At the r²SCAN level, Ag$_{2}$Al$_{4}$Cu$_{3}$Ti (Cm) shows a unit-cell edge length a of 12.95 Å, a lattice constant b of 4.163 Å and a c of 6.442 Å. At the LDA level, the (100) BCoNSc surface (P4/nmm) (6.6 Å slab) shows a density of states within about 0.2 eV of the Fermi energy of 0.591 states/eV per atom. According to HSE, the (100) face of zinc metagermanate (ZnGeO$_{3}$) (Pnma) (10.1 Å slab) has an ionization potential (IP) of 7.65 eV. At the optB86b-vdW level, MgZr3Pd12 (P4/mmm) shows a density of states within about 0.4 eV of the Fermi energy of 0.400 states/eV per atom. According to MS2, the (100) CdMgTe$_{2}$ surface (Pmn2$_{1}$) (11.4 Å slab) has an ionization potential (IP) of 5.77 eV. At the r²SCAN level, a neutral Al monovacancy (site 3 of 3) in Ag$_{3}$Al$_{4}$GaLa$_{2}$ (P$\bar{4}$m2) (simulation box of 30 atoms) shows a density of states within about 0.4 eV of the Fermi energy of 0.509 states/eV per atom. According to HISS, a (0001) film of Zr3In (about 10 Å thick, with Al for the outermost In) has an electron work function of 4.05 eV. According to r²SCAN, C substituting for O (site 3 of 4) in monoclinic lanthanum tantalate (6.25% C-doped) has a total spin magnetic moment of the cell of 2 μB and a largest single-site spin moment (m$_{max}$) of 1.075 μB. According to r²SCAN, the (110) surface of LaScAl2 (P4/mmm) (7.5 Å film) has a γ$_{surf}$ of 1.11 J/m^2. At the GGA-PBEsol level, the (001) surface of Ti6TaCo5 (Immm) (6.3 Å film) shows a γ$_{surf}$ of 2.20 J/m^2. At the r²SCAN level, Ba$_{2}$CoNNa (P4/mmm) shows a calculated energy band gap of 0.00 eV. At the PET-OMAD-S (machine-learned potential) level, Ge$_{2}$HfTi$_{3}$ (Fmm2) shows an arithmetic mean of the Voigt and Reuss shear moduli of 56.62 GPa, a Hill Young's modulus E$_{H}$ of 147.5 GPa, an elastic stiffness constant C$_{11}$ of 156.5 GPa, an elastic stiffness constant C$_{12}$ of 123.0 GPa, an elastic stiffness constant C$_{13}$ of 76.74 GPa and an elastic stiffness constant C$_{33}$ of 258.9 GPa. According to r²SCAN, manganese mononitride (MnN) (I4/m) has a density of states within about 0.2 eV of the Fermi energy of 0.669 states/eV per atom. According to PET-OMat-S (machine-learned potential), As$_{6}$Ba$_{5}$Ca (Amm2) has a S-wave velocity of the polycrystalline material of 1.844 km/s and a Debye temperature from elastic constants of 186.6 K. At the r²SCAN+D3(BJ) level, the (100) surface of K2CdSnS4 (C2) (7.1 Å film) shows a γ$_{surf}$ of 0.36 J/m^2. At the optPBE-vdW level, Ag$_{3}$Al$_{6}$Zn$_{2}$ (R$\bar{3}$m) shows a density of states within about 0.4 eV of the Fermi energy of 0.334 states/eV per atom. According to MEAM (force field), the (001) NiPt$_{8}$ surface (I4/mmm) (5.8 Å slab) has a γ$_{surf}$ of 2.22 J/m^2. At the r²SCAN level, CrN$_{6}$W$_{5}$ (P3m1) shows a density of states within about 0.4 eV of the Fermi energy of 0.550 states/eV per atom, a spin polarisation in the vicinity of the Fermi level of 3.55 % and a largest single-site spin moment (m$_{max}$) of 1.802 μB. At the GGA-PBEsol level, a neutral Sn-on-Zr antisite (site 2 of 2) in SnZr$_{2}$ (Pnma) (24-atom supercell, Zr-rich conditions) shows an energy of formation of 2.16 eV. According to HSE, Ir$_{5}$NbTa$_{4}$ (P4/mmm) has a calculated energy band gap of 0.00 eV. At the r²SCAN level, a neutral Al-on-Ti antisite in D019 titanium trialuminide (simulation box of 48 atoms) shows a density of states within about 0.4 eV of the Fermi energy of 0.482 states/eV per atom. According to GGA-PBEsol, a neutral Mo monovacancy (8-fold site) in IrMo$_{3}$Ta$_{4}$ (Pmmm) (simulation box of 32 atoms) has a density of states within about 0.4 eV of the Fermi energy of 0.604 states/eV per atom. According to GGA-PBEsol, a neutral Sb monovacancy (site 4 of 4) in Al$_{5}$GaSb$_{6}$ (Pmm2) (relative to the pure elements, supercell of 48 atoms) (remark: doubtful) has an energy of formation of 3.12 eV. According to LDA, the (110) H$_{6}$LiNa$_{2}$Rh surface (Fm$\bar{3}$m) (5.1 Å slab) (remark: doubtful: it includes the strain energy of another functional's geometry) has a γ$_{surf}$ of 0.59 J/m^2.